Within GGA-PBE, rhombohedral LaGaO3 (R-3c) (+2.4% biaxial strain in the (0001) plane) is found to have a lowest optical phonon at the zone centre (negative if imaginary) of 54.61 cm⁻¹.
GaAl3N4 (P-4m2) (at 20 GPa) was studied in GGA-PBEsol, where its lowest optical phonon at the zone centre (negative if imaginary) equals 183.9 cm⁻¹, its mean electronic relative permittivity equals 4.712, its long-wavelength refractive index (mean over directions) equals 2.171 and its birefringence (extraordinary less ordinary index) equals 0.002.
Within SevenNet-l3i5 (machine-learned potential), AuAg2AsO4 (I-42m) is found to have a lowest optical phonon at the zone centre (negative if imaginary) of -98.63 cm⁻¹.
TeMoO$_{6}$ (P4mm) (on the lattice of WMoO6) was studied in GGA-PBE (remark: doubtful), where its lowest optical phonon at the zone centre (negative if imaginary) equals -122.8 cm⁻¹.
Within SevenNet-l3i5 (machine-learned potential), ZnHf$_{2}$O$_{5}$ (zinc hafnium oxide) (Cmcm) is found to have a lowest optical phonon at the zone centre (negative if imaginary) of 30.88 cm⁻¹.
Ta$_{5}$NbN$_{6}$ (tantalum niobium nitride) (P$\bar{6}$) was studied in SevenNet-0 (machine-learned potential), where its lowest optical phonon at the zone centre (negative if imaginary) equals 91.07 cm⁻¹.
Within MACE-MPA-0 (machine-learned potential), Na$_{12}$Hg$_{2}$CuAgO$_{8}$ (Amm2) is found to have a lowest optical phonon at the zone centre (negative if imaginary) of -32.61 cm⁻¹.
Within PET-OMat-S+D3(BJ) (machine-learned potential), ordered MoS$_{1.5}$Te$_{0.5}$ (P3m1) (+1.5% uniaxial strain along [0001]) is found to have a lowest optical phonon at the zone centre (negative if imaginary) of 27.51 cm⁻¹.